Computed values

rhombohedral perovskite lanthanum gallium oxide, wavelength: 589 by HSE06 with independent particles, at long wavelengths -> long-wave refractive index by independent particles on HSE06's bands 2.02, long-wave birefringence by independent particles on HSE06's bands 0.041